* orthorhombic Hg3Te2S (space group Imm2): r2SCAN+rVV10 daylight transmittance at a film thickness of 10 nm 38 %, plasmonic figure of merit −ε′/ε″ at 633 nm 0.00, optical reflectance for 633 nm light 38 %, reflectance contrast between polarisations at 633 nm 3 points, CIELAB a* − b* -8.4